First-principles data

tetragonal Cs₂PtF₄Cl₂ (I4/mmm)
functional: LDA
electron effective mass: 0.84 m_e

orthorhombic SrPdO₃ (Cmcm)
functional: r2SCAN
remark: doubtful
electron effective mass: 1.34 m_e

stannite-type Ag₂ZnGeS₄
functional: PBEsol
electron effective mass: 0.11 m_e

tetragonal KCd₂InSe₄ (I4̄2m)
functional: PBEsol
remark: doubtful: it relaxed to a cell whose proportions differ from the given one's by over 8%
electron effective mass: 0.11 m_e